| compound | case | theory | remark | result |
|---|---|---|---|---|
| gas-phase dissociation SiF3(NEt2)⁺ → SiF3⁺ + NEt2 | - | ωB97M-V//ωB97X-D3(BJ) | not checked against measurements | dissociation energy at 0 K 4.89 eV |
| octafluorocyclobutane adsorbed on Si(100)-(2×1), with one F on each dimer atom | not dissociated, surface concentration 0.85E14 cm-2 | HSE06-D3//r2SCAN+rVV10 | not checked against measurements | adsorption energy (negative if bound) -0.23 eV |
| aqueous cleavage of the Si-O bond of Si(OSi(OH)3)2(OH)-OSi(OH)3 (a cluster model of SiO2) by HF | explicit solvation by 3 further H2O, 1 mol dm⁻³ etchant, by an associative mechanism | r2SCAN-D4/SMD//B3LYP-D4 | this method missed its lab check; the change with temperature is unreliable | log10 of the Eyring rate per bond in s⁻¹ (80 °C, 1 mol/L of etchant) 3.2 |
| [Ag(C3H4N2)(H2O)2]+ in water | T-shaped, singlet, ligand bound by 1 ring N, protonated at ring N; ligand, in any protonation state: imidazole | B3LYP-D4/C-PCM with 12 explicit outer waters | - | mean bond length from Ag to the ligand's ring N 2.120 Å; mean bond length from Ag to water 2.474 Å; number of hydrogen bonds donated to the outer waters 4; number of hydrogen bonds accepted from the outer waters 1 |